With r²SCAN+rVV10, we obtain for tricarbonyl(trimethylenemethane)ruthenium adsorbed on a full inhibitor layer of benzaldehyde (bound by benzaldehyde → benzaldehyde*; 2.2 per nm²) on pristine (100) surface of TiN (1.78 nm² cell) a shortest oxygen–titanium distance, from the molecule to the surface of 2.11 angstrom, a shortest carbon–titanium distance, from the molecule to the surface of 2.18 angstrom, a vertical distance of the precursor's Ru above the undisturbed layer's highest heavy atom of -0.6 angstrom and a net Bader charge of the adsorbed molecule of -1.18 e.
With transition-state theory on optB88-vdW//r²SCAN+rVV10, we obtain for the reaction O-H* + AsH3 → O-AsH2* + H2 (with that O pulled off the surface in the product's settled form, so that the unit has no bond to the surface) on amorphous Al2O3 film surface with an areal OH density of 7.2/nm² (1.11 nm² cell, gas at 10 Pa) (remark: r2SCAN+rVV10 missed its lab check on sticking probabilities; a lower path may exist; a product has no bond to the surface, and might desorb; includes a surface proton's move; one patch of a glass that a learned potential made; the slab has a lower form) a log10 of the back-reaction rate constant in s⁻¹ at 250 °C of -1.0.